DFT results

r2SCAN predicts that Mn diffusion along the (11-24)[1-100] symmetric tilt grain boundary in hcp Ru (remark: this method missed its lab check) has an E_m of the substitutional Mn–Ru vacancy pair along [1-100] of 1.83 eV, an E_m of the substitutional Mn–Ru vacancy pair along [22-4-3] of 1.79 eV, an E_m(Mn_i) along [1-100], interstitial or interstitialcy of 1.97 eV and an E_m(Mn_i) along [22-4-3], interstitial or interstitialcy of 1.77 eV.